Calculated properties

β-phase Si$_{3}$N$_{4}$ (0001) surface functionalized with NH$_{2}$ at 6.0 groups/nm² and NH at 6.0 groups/nm², etch step (*N)2(*NH)Zr(NH2) + HF(g) + H2O(g) → (*N)2(*NH)ZrF + H2O(g) + NH3(g) (HF replacing NH2, with H2O as the proton's relay; Zr in place of the reacting Si atom; the site also has a dative bond to *NH), A$_{cell}$ = 1.50 nm²
functional: r²SCAN+rVV10
calculated band gap of the thin slab before the reaction step, including surface states: 3.66 eV
calculated E$_{LUMO}$ − E$_{HOMO}$ of the reacted thin slab (surface states counted, any gas product removed): 3.83 eV

H-covered 4H-SiC(11-20), neutral Ga atom on Si's site, 1.07 nm² cell
functional: HSE06-D3(BJ)//r²SCAN+rVV10
remark: its electronic state is in doubt; its k-points omit Γ, so the gap may be too wide
calculated slab band gap including surface states, Ga in the second atomic layer: 0.42 eV
E$_{HOMO}$ (vs. vacuum), Ga in the first subsurface atomic layer: -5.87 eV
slab LUMO energy with Ga in the second atomic layer, vacuum-referenced: -5.45 eV
calculated gap of the thin slab with its surface states (with Ga in the third atomic layer): 0.42 eV
highest occupied level of the slab (with Ga in the third atomic layer, relative to vacuum): -5.84 eV
lowest unoccupied level of the slab (with Ga in the third atomic layer, relative to vacuum): -5.42 eV

clean AlN(11-20), neutral Ca atom on Al's site, 1.07 nm² cell
functional: HSE06-D3(BJ)//r²SCAN+rVV10
remark: includes a rearrangement of the surface; its electronic state is in doubt; its k-points omit Γ, so the gap may be too wide
calculated gap of the thin slab with its surface states (with Ca in the third atomic layer): 0.99 eV
highest occupied level of the slab (with Ca in the third atomic layer, relative to vacuum): -6.30 eV
lowest unoccupied level of the slab (with Ca in the third atomic layer, relative to vacuum): -5.31 eV
calculated gap of the thin slab with its surface states (with Ca in the fifth atomic layer): 0.48 eV
highest occupied level of the slab (with Ca in the fifth atomic layer, relative to vacuum): -6.18 eV
lowest unoccupied level of the slab (with Ca in the fifth atomic layer, relative to vacuum): -5.70 eV

α-cristobalite SiO2(101) with 4.9 single silanols per nm², etch step (*O)SiF2(CH3) + HF(g) + NH3(g) → *OH + NH3(g) + SiF3(CH3)(g) (HF breaking the last Si-O back bond, with NH3 as the proton's relay), 1.63 nm² cell
functional: HSE06-D3(BJ)//r²SCAN+rVV10
calculated band gap of the thin slab before the reaction step, including surface states: 7.76 eV
vacuum-referenced highest occupied eigenvalue of the slab prior to the step: -9.05 eV
LUMO level of the slab before the etch step (E$_{vac}$ = 0): -1.29 eV
calculated E$_{LUMO}$ − E$_{HOMO}$ of the reacted thin slab (surface states counted, any gas product removed): 7.57 eV
highest occupied eigenvalue of the reacted slab, referenced to the vacuum level, with no gas-phase products present: -9.02 eV
slab LUMO energy vs. vacuum after reaction, with any gas-phase product removed: -1.44 eV

Si(001)-(2×1):H, neutral Sb atom on Si's site, A$_{cell}$ = 2.36 nm²
functional: r²SCAN+rVV10
remark: its k-points omit Γ, so the gap may be too wide
calculated slab band gap including surface states, Sb in the second atomic layer: 0.11 eV
calculated gap of the thin slab with its surface states (with Sb in the top atomic layer, without that site's H): 1.37 eV

(100) silicon with a 2×1 dimer reconstruction and every dimer atom singly H-terminated, etch step (*Si)2(*SiH)SiH + OH(g) → (*Si)2(*SiH)Si• + H2O(g) (OH• taking H), A$_{cell}$ = 1.18 nm²
functional: HSE06-D3(BJ)//r²SCAN+rVV10
remark: its k-points omit Γ, so the gap may be too wide
calculated band gap of the thin slab before the reaction step, including surface states: 2.12 eV
vacuum-referenced highest occupied eigenvalue of the slab prior to the step: -5.50 eV
LUMO level of the slab before the etch step (E$_{vac}$ = 0): -3.38 eV
calculated E$_{LUMO}$ − E$_{HOMO}$ of the reacted thin slab (surface states counted, any gas product removed): 1.47 eV
highest occupied eigenvalue of the reacted slab, referenced to the vacuum level, with no gas-phase products present: -5.30 eV
slab LUMO energy vs. vacuum after reaction, with any gas-phase product removed: -3.83 eV

bare wurtzite ZnO(10-10), reaction AlCl3 → AlCl2* + Cl* (dissociative adsorption), 1.34 nm² cell
functional: HSE06-D3(BJ)//r²SCAN+rVV10
calculated thin-slab band gap including surface states before the reaction: 2.51 eV
position of the slab's highest filled level on the vacuum scale prior to the reaction step: -6.72 eV
vacuum-aligned lowest empty level of the slab before the surface reaction: -4.21 eV
calculated thin-slab band gap including surface states at the transition state: 2.51 eV
calculated HOMO–LUMO gap of the thin slab with adsorbed reaction products (including surface states): 2.46 eV

Ge(110), with one H on each top Ge atom, etch step (*Ge)(*GeH)2Ge(NH2) + HCl(g) → (*Ge)(*GeH)GeCl(NH2) + *GeH2 (HCl breaking the Ge-Ge chain bond), 1.36 nm² cell
functional: HSE06-D3(BJ)//r²SCAN+rVV10
remark: its k-points omit Γ, so the gap may be too wide
calculated band gap of the thin slab before the reaction step, including surface states: 2.47 eV
vacuum-referenced highest occupied eigenvalue of the slab prior to the step: -5.24 eV
LUMO level of the slab before the etch step (E$_{vac}$ = 0): -2.77 eV
calculated band gap of the thin slab at the transition state, including surface states: 2.20 eV
calculated HOMO–LUMO gap of the thin slab with the reaction products adsorbed, including surface states: 2.29 eV

hydroxylated α-Al2O3(0001), with 5.1 terminal OH and 5.1 bridging OH per nm², reaction O-H* + MgCp2 → O-Mg(C5H5)* + CpH (first ligand exchange), 1.37 nm² cell
functional: HSE06-D3(BJ)//r²SCAN+rVV10
remark: other bonds change too
calculated electronic gap of the thin slab model with its surface states following the reaction and release of any volatile product: 4.58 eV
E$_{HOMO}$ (slab, vs. vacuum, after reaction, any gas product removed): -6.06 eV
energy of the slab's lowest unoccupied state relative to the vacuum level after reaction and removal of any gas-phase product: -1.48 eV

otherwise clean AlN(11-20), reaction NH3(g) + C2H5* → NH2* + C2H6(g) (exchange with a surface group; the molecule's H atom bonds to the surface group's C atom, and the rest of the molecule stays on the surface) at a surface Al atom, a neighbouring N bears H, 1.07 nm² cell
functional: HSE06-D3(BJ)//r²SCAN+rVV10
remark: its k-points omit Γ, so the gap may be too wide
calculated thin-slab band gap including surface states before the reaction: 4.04 eV
position of the slab's highest filled level on the vacuum scale prior to the reaction step: -6.12 eV
vacuum-aligned lowest empty level of the slab before the surface reaction: -2.08 eV
calculated thin-slab band gap including surface states at the transition state: 3.98 eV
calculated electronic gap of the thin slab model with its surface states following the reaction and release of any volatile product: 4.21 eV
E$_{HOMO}$ (slab, vs. vacuum, after reaction, any gas product removed): -6.02 eV

(2×1) Si$_{0.5}$Ge$_{0.5}$(100) with one hydrogen atom chemisorbed on each atom of the surface dimers, etch step (*Ge)(*Si)GeF2 + HF(g) + H2O(g) → (*Ge)GeF3 + *SiH + H2O(g) (HF breaking the Ge-Si back bond, with H2O as the proton's relay; once the site has reacted with 1 HF), reactive Ge, pre-reaction bond lengths F 1.75, F 1.77, Si 2.39, Ge 2.43 Å, 2.39 Å bond broken, 1.22 nm² supercell
functional: HSE06-D3(BJ)//r²SCAN+rVV10
remark: its k-points omit Γ, so the gap may be too wide; one random arrangement of the alloy
calculated band gap of the thin slab before the reaction step, including surface states: 2.13 eV
vacuum-referenced highest occupied eigenvalue of the slab prior to the step: -5.65 eV
LUMO level of the slab before the etch step (E$_{vac}$ = 0): -3.52 eV
calculated band gap of the thin slab at the transition state, including surface states: 1.86 eV
calculated E$_{LUMO}$ − E$_{HOMO}$ of the reacted thin slab (surface states counted, any gas product removed): 2.24 eV
highest occupied eigenvalue of the reacted slab, referenced to the vacuum level, with no gas-phase products present: -5.91 eV

hydroxylated monoclinic ZrO2(-111), with 4.5 bridging OH per nm², reaction O-AlEt2* + H2O → O-AlEt(OH)* + C2H6 (co-reactant's ligand exchange; following O-H* + AlEt3 → O-AlEt2* + C2H6; the grafted Al is bonded to two O of the surface), 1.33 nm² cell
functional: HSE06-D3(BJ)//r²SCAN+rVV10
calculated thin-slab band gap including surface states before the reaction: 4.61 eV
position of the slab's highest filled level on the vacuum scale prior to the reaction step: -6.59 eV
vacuum-aligned lowest empty level of the slab before the surface reaction: -1.98 eV
calculated thin-slab band gap including surface states at the transition state: 4.73 eV

clean GaN(10-10) surface, etch step ClF3(g) → ClF (on 1 N) + 2 F (each on 1 Ga) (ClF3 breaking its Cl-F bond), A$_{cell}$ = 0.99 nm²
functional: HSE06-D3(BJ)//r²SCAN+rVV10
remark: the path was followed in a higher electronic state
calculated HOMO–LUMO gap of the thin slab with the reaction products adsorbed, including surface states: 1.56 eV